First-principles data

| formula | symmetry | case | functional | result |
|---|---|---|---|---|
| BeNa2GeO4 | I-4 | on the lattice of BeAg2GeO4 | PBEsol | stiffness matrix element C33 88.71 GPa; stiffness matrix element C44 66.46 GPa; ν_VRH 0.274; longitudinal wave velocity of the polycrystalline aggregate 6.380 km/s; transverse elastic wave velocity in the polycrystal 3.563 km/s; elastic Debye temperature θD 520.9 K |
| Ac2SeH4 | R-3m | on the lattice of Ac2SH4 | PBEsol | stiffness matrix element C33 137.4 GPa; stiffness matrix element C44 28.12 GPa; ν_VRH 0.288; longitudinal wave velocity of the polycrystalline aggregate 4.060 km/s; transverse elastic wave velocity in the polycrystal 2.215 km/s; elastic Debye temperature θD 292.3 K |
| hexagonal HfV6P4 | P-6m2 | - | PBEsol | stiffness matrix element C33 289.7 GPa; stiffness matrix element C44 97.46 GPa; ν_VRH 0.347; longitudinal wave velocity of the polycrystalline aggregate 6.620 km/s; transverse elastic wave velocity in the polycrystal 3.202 km/s; elastic Debye temperature θD 453.6 K |
| Sr2Cu2MgO2Se2 | I4/mmm | - | PBEsol | stiffness matrix element C33 103.9 GPa; stiffness matrix element C44 33.99 GPa; ν_VRH 0.266; longitudinal wave velocity of the polycrystalline aggregate 4.908 km/s; transverse elastic wave velocity in the polycrystal 2.772 km/s; elastic Debye temperature θD 361.6 K |
| SiGe | P-4m2 | - | r2SCAN | stiffness matrix element C33 147.7 GPa; stiffness matrix element C44 75.52 GPa; ν_VRH 0.203; Vickers hardness (empirical model) 9.478 GPa; longitudinal wave velocity of the polycrystalline aggregate 6.558 km/s; transverse elastic wave velocity in the polycrystal 4.003 km/s |
| tetragonal Sc4Sb2PSe | P4/mmm | - | r2SCAN | stiffness matrix element C33 184.4 GPa; stiffness matrix element C44 38.94 GPa; ν_VRH 0.238; longitudinal wave velocity of the polycrystalline aggregate 5.522 km/s; transverse elastic wave velocity in the polycrystal 3.238 km/s; elastic Debye temperature θD 378.0 K |
| trigonal Sc4Sb2BiP | P-3m1 | - | PBEsol | stiffness matrix element C33 120.1 GPa; stiffness matrix element C44 66.38 GPa; ν_VRH 0.278; longitudinal wave velocity of the polycrystalline aggregate 4.703 km/s; transverse elastic wave velocity in the polycrystal 2.608 km/s; elastic Debye temperature θD 302.9 K |
| tetragonal HfFeNiSi2 | I-4m2 | - | PBEsol | stiffness matrix element C33 335.9 GPa; stiffness matrix element C44 111.7 GPa; ν_VRH 0.278; longitudinal wave velocity of the polycrystalline aggregate 6.198 km/s; transverse elastic wave velocity in the polycrystal 3.436 km/s; elastic Debye temperature θD 482.7 K |
| LaPdP | P63/mmc | - | PBEsol | stiffness matrix element C33 139.7 GPa; stiffness matrix element C44 44.00 GPa; ν_VRH 0.314; longitudinal wave velocity of the polycrystalline aggregate 4.887 km/s; transverse elastic wave velocity in the polycrystal 2.546 km/s; elastic Debye temperature θD 310.4 K |
| hexagonal SrLiP | P6_3/mmc | keeping the SrLiAs lattice | PBEsol | stiffness matrix element C33 60.49 GPa; stiffness matrix element C44 33.17 GPa; ν_VRH 0.150; longitudinal wave velocity of the polycrystalline aggregate 5.102 km/s; transverse elastic wave velocity in the polycrystal 3.273 km/s; elastic Debye temperature θD 375.7 K |
| rhombohedral Lu6MoO12 | R-3 | keeping the Sc6MoO12 lattice | HSE06 | stiffness matrix element C33 425.2 GPa; stiffness matrix element C44 94.58 GPa; ν_VRH 0.346; longitudinal wave velocity of the polycrystalline aggregate 6.170 km/s; transverse elastic wave velocity in the polycrystal 2.992 km/s; elastic Debye temperature θD 446.8 K |
| tetragonal Zn2InPN4 | I-4 | - | PBEsol | stiffness matrix element C33 254.8 GPa; stiffness matrix element C44 116.1 GPa; ν_VRH 0.293; longitudinal wave velocity of the polycrystalline aggregate 6.918 km/s; transverse elastic wave velocity in the polycrystal 3.742 km/s; elastic Debye temperature θD 551.0 K |
| tetragonal TaPt6Pb | P4/mmm | - | r2SCAN | stiffness matrix element C33 271.0 GPa; stiffness matrix element C44 25.52 GPa; ν_VRH 0.393; longitudinal wave velocity of the polycrystalline aggregate 3.735 km/s; transverse elastic wave velocity in the polycrystal 1.565 km/s; elastic Debye temperature θD 207.1 K |
| tetragonal KLaSn2O6 | P4/mmm | - | PBEsol | stiffness matrix element C33 300.6 GPa; stiffness matrix element C44 76.71 GPa; ν_VRH 0.264; longitudinal wave velocity of the polycrystalline aggregate 6.573 km/s; transverse elastic wave velocity in the polycrystal 3.720 km/s; elastic Debye temperature θD 518.5 K |
| RaP2O6 | P-31m | - | HSE06 | stiffness matrix element C33 248.6 GPa; stiffness matrix element C44 46.65 GPa; ν_VRH 0.274; longitudinal wave velocity of the polycrystalline aggregate 6.654 km/s; transverse elastic wave velocity in the polycrystal 3.711 km/s; elastic Debye temperature θD 536.4 K |
| hexagonal neptunium diboride (NpB2) | P6/mmm | - | PBEsol | stiffness matrix element C33 513.3 GPa; stiffness matrix element C44 268.9 GPa; largest local magnetic moment (spin contribution) 1.479 μ_B; ν_VRH 0.107; longitudinal wave velocity of the polycrystalline aggregate 5.941 km/s; transverse elastic wave velocity in the polycrystal 3.942 km/s |
| rhombohedral Re2CrMn3 | R-3m | - | HSE06 | stiffness matrix element C33 596.5 GPa; stiffness matrix element C44 158.1 GPa; ν_VRH 0.319; longitudinal wave velocity of the polycrystalline aggregate 6.378 km/s; transverse elastic wave velocity in the polycrystal 3.286 km/s; elastic Debye temperature θD 483.7 K |
| tetragonal KSrBi | P4/nmm | - | PBEsol | stiffness matrix element C33 26.24 GPa; stiffness matrix element C44 3.39 GPa; median optical transition energy E_med 2.852 eV; ν_VRH 0.322; longitudinal wave velocity of the polycrystalline aggregate 2.341 km/s; transverse elastic wave velocity in the polycrystal 1.200 km/s |
| tetragonal V2MoSi2 | P4/mbm | keeping the Ta2MoSi2 lattice | r2SCAN | stiffness matrix element C33 160.6 GPa; stiffness matrix element C44 84.76 GPa; ν_VRH 0.216; longitudinal wave velocity of the polycrystalline aggregate 6.492 km/s; transverse elastic wave velocity in the polycrystal 3.906 km/s; elastic Debye temperature θD 519.4 K |
| trigonal Sr3Ta2HfO9 | P-3m1 | - | PBEsol | stiffness matrix element C33 264.2 GPa; stiffness matrix element C44 121.0 GPa; ν_VRH 0.306; longitudinal wave velocity of the polycrystalline aggregate 6.164 km/s; transverse elastic wave velocity in the polycrystal 3.260 km/s; elastic Debye temperature θD 458.5 K |
| rhombohedral KB2AsO6 | R-3 | - | r2SCAN | stiffness matrix element C33 71.29 GPa; stiffness matrix element C44 23.76 GPa; ν_VRH 0.241; longitudinal wave velocity of the polycrystalline aggregate 6.519 km/s; transverse elastic wave velocity in the polycrystal 3.810 km/s; elastic Debye temperature θD 557.7 K |
| hexagonal RbGaAsH | P6_3mc | keeping the RbAlAsH lattice | PBEsol | stiffness matrix element C33 46.86 GPa; stiffness matrix element C44 21.99 GPa; ν_VRH 0.231; longitudinal wave velocity of the polycrystalline aggregate 3.936 km/s; transverse elastic wave velocity in the polycrystal 2.328 km/s; elastic Debye temperature θD 270.4 K |
| rhombohedral zinc nitride (Zn3N2) | R-3c | - | PBEsol | stiffness matrix element C33 188.4 GPa; stiffness matrix element C44 37.01 GPa; ν_VRH 0.358; longitudinal wave velocity of the polycrystalline aggregate 5.716 km/s; transverse elastic wave velocity in the polycrystal 2.686 km/s; elastic Debye temperature θD 402.3 K |
| tetragonal K2InH5 | P4/mmm | - | vdW-DF3-opt1 | stiffness matrix element C33 64.35 GPa; stiffness matrix element C44 10.91 GPa; ν_VRH 0.252; longitudinal wave velocity of the polycrystalline aggregate 3.723 km/s; transverse elastic wave velocity in the polycrystal 2.143 km/s; elastic Debye temperature θD 275.8 K |
| hexagonal Ti4AlGeC2 | P-6m2 | - | r2SCAN | stiffness matrix element C33 303.2 GPa; stiffness matrix element C44 124.9 GPa; ν_VRH 0.191; longitudinal wave velocity of the polycrystalline aggregate 8.107 km/s; transverse elastic wave velocity in the polycrystal 5.013 km/s; elastic Debye temperature θD 690.0 K |
| trigonal InAl3P3As | P3m1 | - | HSE06 | stiffness matrix element C33 168.1 GPa; stiffness matrix element C44 36.34 GPa; ν_VRH 0.270; Vickers hardness (empirical model) 6.647 GPa; longitudinal wave velocity of the polycrystalline aggregate 6.422 km/s; transverse elastic wave velocity in the polycrystal 3.605 km/s |
| tetragonal Ti5W4Ir | P4/mmm | - | PBEsol | stiffness matrix element C33 292.9 GPa; stiffness matrix element C44 62.26 GPa; ν_VRH 0.374; longitudinal wave velocity of the polycrystalline aggregate 4.796 km/s; transverse elastic wave velocity in the polycrystal 2.149 km/s; elastic Debye temperature θD 290.8 K |
| rhombohedral cadmium hafnate (CdHfO3) | R-3 | - | PBEsol | stiffness matrix element C33 181.6 GPa; stiffness matrix element C44 34.23 GPa; ν_VRH 0.360; longitudinal wave velocity of the polycrystalline aggregate 5.022 km/s; transverse elastic wave velocity in the polycrystal 2.351 km/s; elastic Debye temperature θD 335.2 K |
| tetragonal Ti3Fe2Pt | P4/mmm | - | PBEsol | stiffness matrix element C33 341.9 GPa; stiffness matrix element C44 68.23 GPa; ν_VRH 0.327; longitudinal wave velocity of the polycrystalline aggregate 5.830 km/s; transverse elastic wave velocity in the polycrystal 2.953 km/s; elastic Debye temperature θD 415.9 K |
| hexagonal Ti4GaC2Se | P-6m2 | - | PBEsol | stiffness matrix element C33 297.4 GPa; stiffness matrix element C44 128.8 GPa; ν_VRH 0.190; longitudinal wave velocity of the polycrystalline aggregate 7.537 km/s; transverse elastic wave velocity in the polycrystal 4.662 km/s; elastic Debye temperature θD 647.4 K |
| W2SSeTe2 | P3m1 | - | r²SCAN+D3(BJ) | stiffness matrix element C33 52.08 GPa; stiffness matrix element C44 17.43 GPa; ν_VRH 0.197 |
| tetragonal Ti4MoIr3 | I4/mmm | keeping the Hf4MoIr3 lattice | r2SCAN | stiffness matrix element C33 244.9 GPa; stiffness matrix element C44 49.38 GPa; ν_VRH 0.296; longitudinal wave velocity of the polycrystalline aggregate 4.144 km/s; transverse elastic wave velocity in the polycrystal 2.231 km/s; elastic Debye temperature θD 286.1 K |